Calculated properties

Q: What does r2SCAN+SOC give for a phosphorus dopant on a sulfur site (site 2 of 3) in Zn₄Hg₂S₃Se₃ (space group P1) (1 in 6) (remark: doubtful: it includes the strain energy of another functional's geometry)?
A: The substitution energy E_sub is 1.80 eV.